Relaxed structures from a DFT study of the reaction O-H* + O-SnMe3* → (O)2SnMe2* + CH4 (later ligand exchange; following O-H* + SnMe4 → O-SnMe3* + CH4; the grafted Sn is bonded to one O of the surface) on amorphous SiO2 with 4.1 OH per nm²

They can include metastable forms, forms that only their symmetry keeps from distorting, and reference structures, such as a clean host or a free molecule. Many lattices were held, and may come from another functional. Learned potentials proposed many of the starting structures, and made any amorphous part.

A slab (3 C, 20 H, 60 O, 29 Si and 1 Sn atoms), relaxed in r2SCAN+rVV10 with the first 34 atoms held:
113
Lattice="12.0481 0 0 -0.1842 12.0409 0 0 0 25" pbc="T T F"
H 6.495 8.504 6
H 1.397 2.37 6.221
H 5.891 4.253 6.189
H 11.44 11.547 6.235
O 0.269 11.591 6.618
O 0.771 2.226 6.933
O 8.161 3.645 7.092
H 10.633 4.226 7.212
Si 6.606 3.958 7.436
Si 6.571 8.685 7.449
Si 0.771 0.764 7.654
O 7.192 10.182 7.744
H 2.94 4.14 7.884
Si 9.444 3.98 8.027
O 5.941 2.668 8.148
O 7.549 7.546 8.092
O 5.076 8.57 8.086
O 2.237 0.405 8.21
O 6.488 5.182 8.481
O 9.145 0.083 8.704
O 11.695 0.874 8.784
O 9.067 5.368 8.81
O 3.884 10.753 8.875
O 9.703 2.679 8.951
Si 7.654 6.183 8.968
Si 7.948 10.878 9.001
Si 3.326 0.06 9.347
Si 10.2 1.178 9.301
Si 4.285 9.267 9.312
O 8.806 9.659 9.647
O 2.968 8.441 9.835
O 6.863 11.426 10.101
O 5.329 9.28 10.562
O 2.308 11.819 10.685
Si 3.025 4.287 9.322
O 3.033 5.884 9.45
O 4.473 1.162 9.66
Si 5.366 2.513 9.665
O 4.39 3.746 9.995
O 1.815 3.556 10.117
O 7.334 6.42 10.541
Si 2.854 7.014 10.555
O 6.54 2.625 10.789
O 10.36 1.098 10.902
O 1.395 6.779 11.223
Si 9.164 9.486 11.226
O 11.751 3.274 11.537
O 10.635 10.044 11.51
Si 1.32 3.293 11.64
O 4.122 7.03 11.582
O 9.058 3.201 11.729
O 9.011 7.968 11.713
Si 7.086 11.513 11.711
Si 10.461 2.379 11.896
Si 4.972 8.391 11.915
O 7.986 0.873 12.017
Si 7.633 2.448 11.973
Si 7.69 7.063 11.981
Si 1.982 0.271 12.131
O 8.114 10.345 12.115
O 1.961 1.905 12.216
O 0.291 11.813 12.346
O 6.402 7.939 12.512
O 1.746 4.565 12.58
Si 1.167 6.091 12.676
O 5.827 11.428 12.732
Si 11.394 10.604 12.816
O 4.018 9.249 12.897
O 8.032 6.018 13.155
O 11.696 6.051 13.244
O 2.691 11.569 13.259
O 10.695 1.876 13.408
O 0.189 9.341 13.363
O 7.16 2.804 13.478
H 4.71 4.875 13.612
O 1.914 7.156 13.67
O 10.362 11.261 13.904
Si 3.323 10.251 13.97
Si 1.084 8.407 14.342
Si 5.865 11.411 14.39
Si 10.28 0.738 14.469
C 4.399 4.5 14.59
H 4.654 3.443 14.672
H 3.318 4.615 14.688
Si 8.324 6.381 14.74
H 7.941 10.61 14.657
O 8.706 0.922 14.787
Si 7.406 1.924 14.844
Si 11.427 6.206 14.87
H 7.475 8.539 14.89
O 2.238 9.427 14.871
O 7.032 10.409 14.915
O 4.484 10.795 14.942
O 6.173 0.874 14.96
O 8.262 7.981 14.968
O 9.862 6.012 15.113
H 5.146 8.091 15.061
O 0.025 7.656 15.331
H 11.935 4.191 15.712
O 0.226 5.091 15.693
O 7.356 5.496 15.664
O 11.206 1.034 15.766
H 7.578 3.872 15.939
O 7.489 2.898 16.105
Sn 5.362 5.617 16.129
C 5.02 7.724 16.081
H 4.004 7.955 16.404
H 11.064 0.523 16.565
H 5.728 8.239 16.733
H 5.738 3.763 18.049
C 5.338 4.776 18.09
H 4.317 4.75 18.474
H 5.954 5.385 18.753

A slab (3 C, 20 H, 60 O, 29 Si and 1 Sn atoms), relaxed in r2SCAN+rVV10 with the first 34 atoms held:
113
Lattice="12.0481 0 0 -0.1842 12.0409 0 0 0 25" pbc="T T F"
H 6.495 8.504 6
H 1.397 2.37 6.221
H 5.891 4.253 6.189
H 11.44 11.547 6.235
O 0.269 11.591 6.618
O 0.771 2.226 6.933
O 8.161 3.645 7.092
H 10.633 4.226 7.212
Si 6.606 3.958 7.436
Si 6.571 8.685 7.449
Si 0.771 0.764 7.654
O 7.192 10.182 7.744
H 2.94 4.14 7.884
Si 9.444 3.98 8.027
O 5.941 2.668 8.148
O 7.549 7.546 8.092
O 5.076 8.57 8.086
O 2.237 0.405 8.21
O 6.488 5.182 8.481
O 9.145 0.083 8.704
O 11.695 0.874 8.784
O 9.067 5.368 8.81
O 3.884 10.753 8.875
O 9.703 2.679 8.951
Si 7.654 6.183 8.968
Si 7.948 10.878 9.001
Si 3.326 0.06 9.347
Si 10.2 1.178 9.301
Si 4.285 9.267 9.312
O 8.806 9.659 9.647
O 2.968 8.441 9.835
O 6.863 11.426 10.101
O 5.329 9.28 10.562
O 2.308 11.819 10.685
Si 3.025 4.286 9.322
O 3.033 5.883 9.45
O 4.473 1.161 9.66
Si 5.366 2.512 9.665
O 4.39 3.745 9.995
O 1.814 3.556 10.117
O 7.333 6.42 10.54
Si 2.854 7.015 10.556
O 6.539 2.625 10.79
O 10.36 1.099 10.902
O 1.396 6.78 11.224
Si 9.163 9.486 11.226
O 11.75 3.274 11.538
O 10.635 10.044 11.509
Si 1.319 3.293 11.639
O 4.122 7.03 11.582
O 9.058 3.201 11.728
O 9.011 7.968 11.712
Si 7.086 11.513 11.711
Si 10.46 2.38 11.896
Si 4.973 8.391 11.915
O 7.987 0.873 12.017
Si 7.633 2.448 11.973
Si 7.691 7.063 11.98
Si 1.981 0.271 12.131
O 8.114 10.344 12.115
O 1.96 1.905 12.215
O 0.29 11.812 12.346
O 6.403 7.938 12.512
O 1.747 4.564 12.579
Si 1.169 6.09 12.677
O 5.827 11.428 12.732
Si 11.395 10.602 12.816
O 4.019 9.249 12.897
O 8.035 6.018 13.153
O 11.698 6.051 13.245
O 2.691 11.569 13.258
O 10.693 1.876 13.408
O 0.19 9.339 13.362
O 7.161 2.803 13.479
H 4.649 4.919 13.61
O 1.916 7.155 13.672
O 10.362 11.259 13.905
Si 3.324 10.252 13.969
Si 1.085 8.406 14.342
Si 5.866 11.412 14.39
Si 10.282 0.736 14.469
H 4.685 3.468 14.645
C 4.389 4.516 14.591
H 3.309 4.589 14.731
Si 8.328 6.382 14.737
H 7.94 10.612 14.66
O 8.71 0.923 14.79
Si 7.409 1.924 14.846
Si 11.429 6.204 14.871
H 7.483 8.54 14.887
O 2.237 9.428 14.871
O 7.032 10.408 14.915
O 4.483 10.797 14.942
O 6.176 0.873 14.961
O 8.27 7.983 14.962
O 9.864 6.009 15.113
H 5.155 8.105 15.055
O 0.025 7.655 15.331
H 11.932 4.192 15.721
O 0.229 5.09 15.693
O 7.355 5.502 15.661
O 11.213 1.032 15.762
H 7.574 3.873 15.94
O 7.487 2.9 16.106
Sn 5.362 5.635 16.124
C 5.028 7.743 16.075
H 4.013 7.978 16.398
H 11.133 0.467 16.534
H 5.737 8.257 16.726
H 5.616 3.729 18.014
C 5.344 4.782 18.079
H 4.353 4.878 18.525
H 6.07 5.306 18.702

A slab (3 C, 20 H, 60 O, 29 Si and 1 Sn atoms), relaxed in r2SCAN+rVV10 with the first 34 atoms held:
113
Lattice="12.0481 0 0 -0.1842 12.0409 0 0 0 25" pbc="T T F"
H 6.495 8.504 6
H 1.397 2.37 6.221
H 5.891 4.253 6.189
H 11.44 11.547 6.235
O 0.269 11.591 6.618
O 0.771 2.226 6.933
O 8.161 3.645 7.092
H 10.633 4.226 7.212
Si 6.606 3.958 7.436
Si 6.571 8.685 7.449
Si 0.771 0.764 7.654
O 7.192 10.182 7.744
H 2.94 4.14 7.884
Si 9.444 3.98 8.027
O 5.941 2.668 8.148
O 7.549 7.546 8.092
O 5.076 8.57 8.086
O 2.237 0.405 8.21
O 6.488 5.182 8.481
O 9.145 0.083 8.704
O 11.695 0.874 8.784
O 9.067 5.368 8.81
O 3.884 10.753 8.875
O 9.703 2.679 8.951
Si 7.654 6.183 8.968
Si 7.948 10.878 9.001
Si 3.326 0.06 9.347
Si 10.2 1.178 9.301
Si 4.285 9.267 9.312
O 8.806 9.659 9.647
O 2.968 8.441 9.835
O 6.863 11.426 10.101
O 5.329 9.28 10.562
O 2.308 11.819 10.685
Si 3.02 4.284 9.324
O 3.018 5.88 9.459
O 4.473 1.162 9.66
Si 5.366 2.514 9.665
O 4.388 3.747 9.995
O 1.811 3.548 10.118
O 7.333 6.42 10.541
Si 2.853 7.017 10.561
O 6.539 2.629 10.791
O 10.362 1.098 10.901
O 1.4 6.789 11.246
Si 9.168 9.487 11.224
O 10.644 10.037 11.501
Si 1.323 3.287 11.644
O 11.755 3.27 11.553
O 4.124 7.031 11.584
O 9.062 3.201 11.725
O 9.015 7.968 11.709
Si 7.09 11.511 11.712
Si 10.461 2.374 11.902
Si 4.976 8.392 11.915
O 7.985 0.874 12.015
Si 7.636 2.449 11.97
Si 7.694 7.066 11.978
Si 1.984 0.269 12.132
O 8.121 10.345 12.112
O 1.968 1.902 12.219
O 0.294 11.809 12.344
O 6.406 7.939 12.512
O 1.769 4.56 12.577
Si 1.185 6.08 12.691
O 5.834 11.423 12.739
Si 11.404 10.593 12.808
O 4.022 9.246 12.901
O 8.041 6.024 13.153
O 11.714 6.02 13.262
O 0.21 9.328 13.339
O 2.696 11.568 13.258
O 10.681 1.856 13.408
O 7.168 2.805 13.479
H 4.658 4.865 13.647
O 1.919 7.143 13.697
O 10.372 11.236 13.898
Si 3.328 10.254 13.971
Si 1.092 8.412 14.343
Si 5.87 11.417 14.397
Si 10.292 0.704 14.471
C 4.398 4.474 14.633
H 4.693 3.426 14.697
Si 8.328 6.399 14.735
O 8.717 0.913 14.788
Si 7.425 1.921 14.841
H 3.318 4.549 14.767
H 7.485 8.572 14.848
H 7.948 10.681 14.794
Si 11.429 6.218 14.869
O 2.244 9.429 14.874
O 7.031 10.415 14.934
O 4.487 10.8 14.944
O 6.182 0.882 14.96
O 8.253 7.995 14.965
O 9.866 6.046 15.121
H 5.097 8.073 15.069
O 0.017 7.677 15.333
O 0.197 5.039 15.647
O 7.371 5.501 15.659
O 11.212 0.826 15.794
H 7.603 3.873 15.926
O 7.522 2.901 16.1
Sn 5.388 5.613 16.142
C 5.042 7.719 16.099
H 11.251 1.683 16.226
H 0.51 5.241 16.531
H 4.055 7.967 16.493
H 5.802 8.232 16.691
H 5.712 3.722 18.035
C 5.41 4.767 18.101
H 4.423 4.834 18.563
H 6.127 5.313 18.716

A slab (3 C, 20 H, 60 O, 29 Si and 1 Sn atoms), relaxed in r2SCAN+rVV10 with the first 34 atoms held:
113
Lattice="12.0481 0 0 -0.1842 12.0409 0 0 0 25" pbc="T T F"
H 6.495 8.504 6
H 1.397 2.37 6.221
H 5.891 4.253 6.189
H 11.44 11.547 6.236
O 0.269 11.59 6.618
O 0.771 2.226 6.933
O 8.161 3.645 7.092
H 10.634 4.226 7.212
Si 6.606 3.958 7.436
Si 6.571 8.685 7.449
Si 0.771 0.764 7.654
O 7.192 10.182 7.744
H 2.94 4.14 7.884
Si 9.444 3.98 8.027
O 5.941 2.668 8.148
O 7.549 7.546 8.092
O 5.076 8.57 8.086
O 2.237 0.405 8.21
O 6.488 5.182 8.481
O 9.145 0.083 8.704
O 11.695 0.874 8.784
O 9.067 5.368 8.81
O 3.884 10.753 8.875
O 9.703 2.679 8.951
Si 7.654 6.183 8.968
Si 7.948 10.878 9
Si 3.326 0.06 9.346
Si 10.2 1.178 9.301
Si 4.285 9.267 9.312
O 8.806 9.659 9.647
O 2.968 8.441 9.835
O 6.863 11.426 10.101
O 5.329 9.28 10.562
O 2.308 11.819 10.685
Si 3.02 4.298 9.33
O 3.022 5.894 9.461
O 4.471 1.163 9.659
Si 5.364 2.513 9.665
O 4.389 3.748 9.993
O 1.813 3.598 10.155
O 7.312 6.429 10.53
Si 2.85 7.021 10.576
O 6.537 2.604 10.793
O 10.35 1.097 10.903
Si 9.191 9.469 11.217
O 1.404 6.792 11.274
O 11.734 3.282 11.538
O 10.667 10.017 11.505
O 4.132 7.031 11.585
Si 1.301 3.325 11.672
O 9.003 7.956 11.716
Si 7.104 11.489 11.703
O 9.043 3.182 11.756
Si 10.457 2.373 11.908
Si 4.966 8.4 11.915
Si 7.618 2.428 11.99
Si 7.661 7.07 11.966
Si 2.002 0.293 12.137
O 7.973 0.852 12.055
O 8.158 10.344 12.11
O 1.96 1.929 12.219
O 0.316 11.818 12.368
O 6.409 7.981 12.506
O 1.688 4.588 12.645
Si 1.163 6.137 12.748
O 5.849 11.325 12.71
Si 11.407 10.609 12.814
O 3.982 9.263 12.861
O 7.953 5.998 13.128
O 11.704 6.179 13.342
O 2.753 11.628 13.265
O 10.72 1.858 13.407
O 0.226 9.364 13.366
O 7.117 2.771 13.489
O 1.957 7.2 13.708
O 10.329 11.26 13.871
Si 3.363 10.284 13.956
H 4.287 3.346 14.213
H 7.956 10.292 14.345
H 5.013 4.962 14.411
Si 1.154 8.475 14.364
Si 5.948 11.275 14.36
Si 10.307 0.738 14.485
Si 8.304 6.287 14.706
O 9.695 7.137 14.747
O 7.127 10.264 14.84
O 6.231 0.737 14.918
O 8.769 1.057 14.887
Si 7.367 1.889 14.857
C 4.397 4.197 14.887
Si 11.211 6.591 14.871
O 2.278 9.51 14.886
O 4.56 10.708 14.942
H 3.409 4.614 15.095
H 6.955 8.034 15.185
O 7.111 7.111 15.427
O 0.131 7.799 15.419
O 8.628 4.928 15.498
H 8.004 4.195 15.739
O 11.295 0.934 15.751
O 11.355 5.345 15.881
H 10.529 4.843 15.979
O 7.163 2.881 16.098
H 11.298 0.27 16.442
Sn 5.308 3.566 16.717
H 4.232 1.09 16.87
H 6.377 5.923 17.483
C 4.437 1.842 17.632
H 3.507 2.118 18.131
C 5.933 5.106 18.052
H 5.129 1.431 18.368
H 5.076 5.482 18.615
H 6.665 4.697 18.749

A slab (3 C, 20 H, 60 O, 29 Si and 1 Sn atoms), relaxed in r2SCAN+rVV10 with the first 34 atoms held:
113
Lattice="12.0481 0 0 -0.1842 12.0409 0 0 0 25" pbc="T T F"
H 6.495 8.504 6
H 1.397 2.37 6.221
H 5.891 4.253 6.189
H 11.44 11.547 6.236
O 0.269 11.59 6.618
O 0.771 2.226 6.933
O 8.161 3.645 7.092
H 10.634 4.226 7.212
Si 6.606 3.958 7.436
Si 6.571 8.685 7.449
Si 0.771 0.764 7.654
O 7.192 10.182 7.744
H 2.94 4.14 7.884
Si 9.444 3.98 8.027
O 5.941 2.668 8.148
O 7.549 7.546 8.092
O 5.076 8.57 8.086
O 2.237 0.405 8.21
O 6.488 5.182 8.481
O 9.145 0.083 8.704
O 11.695 0.874 8.784
O 9.067 5.368 8.81
O 3.884 10.753 8.875
O 9.703 2.679 8.951
Si 7.654 6.183 8.968
Si 7.948 10.878 9
Si 3.326 0.06 9.346
Si 10.2 1.178 9.301
Si 4.285 9.267 9.312
O 8.806 9.659 9.647
O 2.968 8.441 9.835
O 6.863 11.426 10.101
O 5.329 9.28 10.562
O 2.308 11.819 10.685
Si 3.023 4.299 9.33
O 3.027 5.895 9.459
O 4.471 1.162 9.66
Si 5.364 2.512 9.664
O 4.391 3.747 9.993
O 1.815 3.6 10.156
O 7.315 6.424 10.532
Si 2.851 7.02 10.574
O 6.542 2.6 10.787
O 10.355 1.099 10.903
Si 9.191 9.468 11.217
O 1.405 6.787 11.272
O 11.737 3.286 11.538
O 10.665 10.02 11.509
O 4.133 7.031 11.585
Si 1.305 3.325 11.673
O 9.004 7.954 11.713
Si 7.105 11.488 11.702
O 9.046 3.182 11.753
Si 10.461 2.375 11.908
Si 4.967 8.399 11.915
Si 7.622 2.423 11.981
Si 7.662 7.07 11.968
Si 2.003 0.293 12.137
O 7.982 0.849 12.051
O 8.155 10.339 12.11
O 1.96 1.928 12.219
O 0.318 11.818 12.373
O 6.409 7.98 12.504
O 1.695 4.588 12.647
Si 1.168 6.138 12.749
O 5.851 11.33 12.711
Si 11.404 10.613 12.819
O 3.986 9.263 12.862
O 7.956 6.008 13.139
O 11.711 6.177 13.349
O 2.757 11.629 13.263
O 10.722 1.863 13.408
O 0.218 9.366 13.377
O 7.108 2.766 13.474
O 1.962 7.208 13.702
H 5.012 4.152 13.931
O 10.325 11.267 13.875
Si 3.367 10.286 13.956
H 7.957 10.29 14.327
Si 1.158 8.478 14.365
Si 5.952 11.277 14.361
Si 10.305 0.747 14.489
H 4.982 5.737 14.747
Si 8.312 6.313 14.714
O 9.71 7.151 14.748
H 3.543 4.684 14.777
C 4.634 4.703 14.793
O 7.134 10.265 14.834
O 6.24 0.736 14.923
O 8.773 1.085 14.894
Si 7.361 1.9 14.854
Si 11.221 6.592 14.877
O 2.28 9.516 14.885
O 4.564 10.71 14.942
H 7.009 8.095 15.206
O 7.134 7.162 15.431
O 0.145 7.796 15.426
O 8.626 4.958 15.517
H 8.013 4.207 15.731
O 11.291 0.93 15.759
O 11.356 5.347 15.891
H 10.525 4.856 15.992
O 7.141 2.916 16.071
H 11.389 0.201 16.373
H 4.036 1.413 16.413
Sn 5.326 3.778 16.597
C 4.153 2.112 17.241
H 3.169 2.466 17.558
H 6.63 5.878 17.666
H 4.643 1.608 18.074
C 6.05 5.078 18.125
H 5.218 5.51 18.683
H 6.681 4.505 18.807

A slab (3 C, 20 H, 60 O, 29 Si and 1 Sn atoms), relaxed in r2SCAN+rVV10 with the first 34 atoms held:
113
Lattice="12.0481 0 0 -0.1842 12.0409 0 0 0 25" pbc="T T F"
H 6.495 8.504 6
H 1.397 2.37 6.221
H 5.891 4.253 6.189
H 11.44 11.547 6.236
O 0.269 11.59 6.618
O 0.771 2.226 6.933
O 8.161 3.645 7.092
H 10.634 4.226 7.212
Si 6.606 3.958 7.436
Si 6.571 8.685 7.449
Si 0.771 0.764 7.654
O 7.192 10.182 7.744
H 2.94 4.14 7.884
Si 9.444 3.98 8.027
O 5.941 2.668 8.148
O 7.549 7.546 8.092
O 5.076 8.57 8.086
O 2.237 0.405 8.21
O 6.488 5.182 8.481
O 9.145 0.083 8.704
O 11.695 0.874 8.784
O 9.067 5.368 8.81
O 3.884 10.753 8.875
O 9.703 2.679 8.951
Si 7.654 6.183 8.968
Si 7.948 10.878 9
Si 3.326 0.06 9.346
Si 10.2 1.178 9.301
Si 4.285 9.267 9.312
O 8.806 9.659 9.647
O 2.968 8.441 9.835
O 6.863 11.426 10.101
O 5.329 9.28 10.562
O 2.308 11.819 10.685
Si 3.017 4.302 9.331
O 3.031 5.898 9.465
O 4.472 1.161 9.658
Si 5.361 2.513 9.66
O 4.382 3.743 9.994
O 1.802 3.615 10.157
O 7.316 6.454 10.522
Si 2.857 7.024 10.579
O 6.544 2.611 10.772
O 10.356 1.106 10.902
Si 9.181 9.474 11.219
O 1.413 6.796 11.281
O 10.652 10.045 11.48
O 11.731 3.293 11.554
O 4.136 7.034 11.594
Si 1.298 3.333 11.674
O 9.015 7.963 11.739
Si 7.094 11.495 11.706
O 9.041 3.178 11.77
Si 10.458 2.373 11.921
Si 4.984 8.397 11.924
O 7.981 0.854 12.034
Si 7.613 2.426 11.974
Si 7.684 7.058 11.97
Si 2.002 0.304 12.13
O 8.132 10.332 12.113
O 1.967 1.939 12.213
O 0.312 11.839 12.349
O 6.418 7.943 12.523
O 1.694 4.593 12.654
Si 1.162 6.14 12.75
O 5.843 11.364 12.725
Si 11.412 10.621 12.783
O 4.006 9.262 12.877
O 8.013 5.91 13.039
O 11.694 6.184 13.325
O 0.249 9.369 13.291
O 2.752 11.635 13.252
O 10.744 1.83 13.405
O 7.047 2.758 13.454
O 1.938 7.199 13.732
H 4.796 4.777 13.87
O 10.345 11.241 13.863
Si 3.365 10.298 13.951
H 7.826 10.149 14.23
Si 1.135 8.501 14.338
Si 5.934 11.323 14.383
Si 10.283 0.713 14.466
H 4.322 3.214 14.59
Si 8.535 5.748 14.575
O 8.736 1.041 14.81
Si 7.352 1.893 14.828
C 4.479 4.275 14.786
O 9.314 4.313 14.751
O 9.684 6.879 14.849
Si 11.269 6.556 14.886
O 2.257 9.533 14.867
O 7.15 10.388 14.875
O 4.539 10.746 14.947
O 6.182 0.788 14.958
H 3.558 4.726 15.158
H 8.864 3.763 15.418
H 4.178 7.343 15.377
O 0.064 7.873 15.38
O 7.321 5.878 15.61
H 11.207 4.554 15.743
O 11.21 0.911 15.781
O 11.706 5.368 15.894
O 7.309 2.93 16.052
Sn 6.03 4.499 16.223
H 11.24 0.198 16.422
C 4.483 7.571 16.399
H 5.57 7.518 16.478
H 4.16 8.58 16.649
H 4.005 6.87 17.086
C 5.859 4.699 18.327
H 4.879 5.084 18.605
H 6.635 5.386 18.664
H 6.013 3.717 18.773

A slab (3 C, 20 H, 60 O, 29 Si and 1 Sn atoms), relaxed in r2SCAN+rVV10 with the first 34 atoms held:
113
Lattice="12.0481 0 0 -0.1842 12.0409 0 0 0 25" pbc="T T F"
H 6.495 8.504 6
H 1.397 2.37 6.221
H 5.891 4.253 6.189
H 11.44 11.547 6.236
O 0.269 11.59 6.618
O 0.771 2.226 6.933
O 8.161 3.645 7.092
H 10.634 4.226 7.212
Si 6.606 3.958 7.436
Si 6.571 8.685 7.449
Si 0.771 0.764 7.654
O 7.192 10.182 7.744
H 2.94 4.14 7.884
Si 9.444 3.98 8.027
O 5.941 2.668 8.148
O 7.549 7.546 8.092
O 5.076 8.57 8.086
O 2.237 0.405 8.21
O 6.488 5.182 8.481
O 9.145 0.083 8.704
O 11.695 0.874 8.784
O 9.067 5.368 8.81
O 3.884 10.753 8.875
O 9.703 2.679 8.951
Si 7.654 6.183 8.968
Si 7.948 10.878 9
Si 3.326 0.06 9.346
Si 10.2 1.178 9.301
Si 4.285 9.267 9.312
O 8.806 9.659 9.647
O 2.968 8.441 9.835
O 6.863 11.426 10.101
O 5.329 9.28 10.562
O 2.308 11.819 10.685
Si 3.021 4.299 9.33
O 3.024 5.895 9.46
O 4.471 1.162 9.658
Si 5.364 2.512 9.665
O 4.389 3.747 9.993
O 1.812 3.601 10.156
O 7.314 6.428 10.531
Si 2.851 7.021 10.575
O 6.539 2.602 10.791
O 10.352 1.098 10.903
Si 9.192 9.469 11.217
O 1.405 6.79 11.274
O 11.734 3.284 11.538
O 10.667 10.019 11.504
O 4.133 7.031 11.584
Si 1.302 3.326 11.672
O 9.004 7.956 11.716
Si 7.104 11.488 11.702
O 9.044 3.181 11.757
Si 10.459 2.373 11.909
Si 4.966 8.4 11.915
Si 7.619 2.426 11.988
Si 7.662 7.07 11.966
Si 2.003 0.294 12.137
O 7.976 0.851 12.053
O 8.158 10.343 12.11
O 1.96 1.929 12.217
O 0.318 11.818 12.369
O 6.409 7.981 12.505
O 1.69 4.588 12.647
Si 1.165 6.137 12.75
O 5.85 11.326 12.71
Si 11.407 10.61 12.814
O 3.982 9.263 12.86
O 7.954 6.002 13.133
O 11.707 6.179 13.347
O 2.756 11.63 13.264
O 10.724 1.858 13.407
O 0.225 9.363 13.366
O 7.112 2.767 13.485
O 1.96 7.202 13.708
O 10.329 11.261 13.872
Si 3.365 10.286 13.955
H 4.436 3.68 14.085
H 7.951 10.278 14.323
H 5.254 5.227 14.423
Si 1.156 8.477 14.363
Si 5.951 11.273 14.36
Si 10.308 0.74 14.486
Si 8.308 6.297 14.71
O 9.7 7.144 14.747
C 4.564 4.479 14.816
O 7.131 10.259 14.834
O 6.238 0.732 14.92
O 8.774 1.067 14.889
Si 7.366 1.891 14.857
Si 11.215 6.593 14.874
O 2.279 9.513 14.884
O 4.562 10.707 14.941
H 3.596 4.952 14.998
H 6.974 8.055 15.196
O 7.118 7.127 15.429
O 0.136 7.8 15.421
O 8.63 4.938 15.504
H 8.013 4.196 15.734
O 11.296 0.931 15.753
O 11.355 5.35 15.888
H 10.527 4.851 15.988
O 7.157 2.891 16.089
H 11.341 0.238 16.414
H 4.135 1.254 16.61
Sn 5.322 3.68 16.649
C 4.257 1.991 17.405
H 6.41 5.957 17.605
H 3.274 2.305 17.761
C 5.998 5.081 18.107
H 4.81 1.542 18.23
H 6.77 4.607 18.715
H 5.171 5.384 18.751

A slab (2 C, 16 H, 60 O, 29 Si and 1 Sn atoms), relaxed in r2SCAN+rVV10 with the first 34 atoms held:
108
Lattice="12.0481 0 0 -0.1842 12.0409 0 0 0 25" pbc="T T F"
H 6.495 8.504 6
H 1.397 2.37 6.221
H 5.891 4.253 6.189
H 11.44 11.547 6.236
O 0.269 11.59 6.618
O 0.771 2.226 6.933
O 8.161 3.645 7.092
H 10.634 4.226 7.212
Si 6.606 3.958 7.436
Si 6.571 8.685 7.449
Si 0.771 0.764 7.654
O 7.192 10.182 7.744
H 2.94 4.14 7.884
Si 9.444 3.98 8.027
O 5.941 2.668 8.148
O 7.549 7.546 8.092
O 5.076 8.57 8.086
O 2.237 0.405 8.21
O 6.488 5.182 8.481
O 9.145 0.083 8.704
O 11.695 0.874 8.784
O 9.067 5.368 8.81
O 3.884 10.753 8.875
O 9.703 2.679 8.951
Si 7.654 6.183 8.968
Si 7.948 10.878 9
Si 3.326 0.06 9.346
Si 10.2 1.178 9.301
Si 4.285 9.267 9.312
O 8.806 9.659 9.647
O 2.968 8.441 9.835
O 6.863 11.426 10.101
O 5.329 9.28 10.562
O 2.308 11.819 10.685
Si 3.009 4.291 9.332
O 2.993 5.888 9.46
O 4.472 1.166 9.661
Si 5.366 2.518 9.675
O 4.385 3.753 9.99
O 1.809 3.575 10.159
O 7.312 6.419 10.533
Si 2.848 7.018 10.574
O 6.517 2.625 10.835
O 10.337 1.085 10.903
Si 9.211 9.475 11.21
O 1.413 6.788 11.295
O 10.702 9.983 11.497
O 11.73 3.257 11.56
O 4.145 7.017 11.567
Si 1.299 3.299 11.677
O 9.005 7.96 11.695
Si 7.108 11.477 11.703
O 9.037 3.17 11.775
Si 10.446 2.35 11.92
Si 4.957 8.398 11.905
Si 7.604 2.433 12.032
Si 7.656 7.096 11.953
Si 2.015 0.271 12.148
O 7.934 0.854 12.075
O 8.2 10.369 12.102
O 1.956 1.906 12.232
O 0.34 11.772 12.385
O 6.407 8.01 12.484
O 1.7 4.563 12.646
O 5.852 11.262 12.698
Si 1.181 6.112 12.761
O 3.946 9.236 12.842
Si 11.441 10.55 12.818
O 7.938 6.077 13.166
O 2.773 11.612 13.274
O 10.701 1.807 13.41
O 11.72 6.147 13.355
O 0.249 9.293 13.364
O 7.164 2.77 13.561
O 1.986 7.153 13.733
O 10.372 11.192 13.882
Si 3.365 10.256 13.958
H 5.438 4.97 14.072
Si 5.952 11.246 14.347
Si 1.179 8.429 14.383
Si 10.324 0.66 14.484
H 8.044 10.439 14.51
Si 8.265 6.549 14.708
O 9.722 7.273 14.683
O 7.155 10.265 14.846
O 6.224 0.71 14.876
O 8.775 0.926 14.865
Si 7.404 1.816 14.895
Si 11.182 6.6 14.851
O 2.288 9.481 14.897
O 4.586 10.639 14.931
H 4.352 3.986 15.084
C 5.013 4.854 15.069
H 7.052 8.456 15.107
H 4.463 5.753 15.346
O 7.121 7.509 15.327
O 0.165 7.733 15.439
O 8.325 5.254 15.655
O 11.297 0.743 15.772
O 11.126 5.325 15.842
H 10.215 5.023 16.003
O 7.293 2.671 16.229
H 11.328 1.567 16.264
Sn 6.624 4.528 16.422
C 6.665 4.936 18.501
H 6.886 5.993 18.646
H 7.451 4.326 18.945
H 5.707 4.696 18.961
